Computed values

We ran r²SCAN on tetragonal HoAgPF in P4/nmm and found that its enthalpy of formation is -2.00 eV per atom.
When PbCO3 in R3m is calculated with a fit to the RPA's screening (on r2SCAN's bands), the screening parameter is 1.35 Å⁻¹.